Compound  Space group  Case  Method  Remark  Result
Cl4SSe3Y4  Fmm2, orthorhombic  +1.5% shear strain between [100] and [001]  HSE06+D3(BJ)  -  theoretical bandgap energy 3.30 eV
TaAs  Immm  -  SevenNet-l3i5 (machine-learned potential)  -  average volume per atom 17.7 A^3/atom
Ba2O6TaTl  Fm-3m, cubic  -  hybrid DFT (HSE06)  -  average volume per atom 14.9 A^3/atom
Mg2PbGeN4  Pmn21  -  DFT (LDA)  -  enthalpy of formation -0.51 eV per atom
PdCuNiSn2  P3m1  -  optB86b-vdW  -  average volume per atom 17.4 A^3/atom
CaO6Pd2Ra  P3m1, trigonal  -  DFT-PBEsol  without LO-TO splitting  highest-frequency Γ mode without LO–TO splitting 628 cm^-1
CuMg2Pd  P4/mmm, tetragonal  -  rev-vdW-DF2  -  theoretical bandgap energy 0.00 eV
Hf2MoN  Immm  -  r2SCAN+SOC  -  electronic density of states near the Fermi level (within about 0.2 eV) 0.628 states/eV per atom; average Fermi velocity 2.929 10⁵ m/s
AgCu5  P4/mmm  at 10 GPa  HISS  -  theoretical bandgap energy 0.00 eV
Hf2O7Sc2  C2/m, monoclinic  -  DFT (r2SCAN)  doubtful  conduction-band effective mass 1.97 m0
alpha-quartz SiO2  P3221  -  DFT (LDA)  -  energy relative to the P41212 phase -11.73 meV/atom
Ca3MoO6  C2/m, monoclinic  -  DFT (LDA)  doubtful: it includes the strain energy of another functional's geometry  enthalpy of formation -3.05 eV per atom
LaPd2Ti  P4/mmm, tetragonal  -  MACE-MPA-0 (machine-learned potential)  -  average volume per atom 19.7 A^3/atom
Br6GaRb  P1, triclinic  -  DFT (LDA)  -  hole conductivity effective mass (directional harmonic mean) 1.658 m0
TaNb7Pt4  I4mm  -  optB88-vdW  doubtful: it includes the strain energy of another functional's geometry  enthalpy of formation -0.39 eV per atom
W2GeSi3  P4mm  -  hybrid DFT (HSE06)  -  Debye temperature (elastic) 600.6 K
C3N3Ta2Ti4  P3m1, trigonal  -  DFT (r2SCAN)  -  phonon resistivity ρ_ph perpendicular to c at T = 300 K 52.93 μΩ-cm; e-ph resistivity at 300 K (I ∥ c) 44.39 μΩ-cm; dimensionless electron–phonon coupling λ_el-ph 0.599; mean free path l_e of conduction electrons at 300 K 4.108 nm
AlAsB2P2  I-4m2, tetragonal  +1.5% biaxial strain in the (100) plane  r2SCAN+D4  -  average volume per atom 15.3 A^3/atom
BaCuZn3  I4mm  on the lattice of BaPtZn3  hybrid DFT (HSE06)  -  electronic density of states near the Fermi level (within about 0.2 eV) 0.592 states/eV per atom
ClLiO2  Cmcm, orthorhombic  -  HSE06+D3  without LO-TO splitting  highest-frequency Γ mode without LO–TO splitting 891 cm^-1
ordered HfS1.5Te0.5  P3m1, trigonal  -  r2SCAN-L  -  electronic density of states near the Fermi level (within about 0.2 eV) 0.204 states/eV per atom
CoRh5  P4/mmm, tetragonal  at 3 GPa  DFT (r2SCAN)  doubtful  average volume per atom 13.2 A^3/atom
Pb3In2O5Se  P4/mmm  -  DFT (r2SCAN)  -  average volume per atom 17.3 A^3/atom
CdSe  P4_2/mnm, tetragonal  +2.4% shear strain between [110] and [001]  MACE-MPA-0 (machine-learned potential)  without LO-TO splitting  highest-frequency Γ mode without LO–TO splitting 178 cm^-1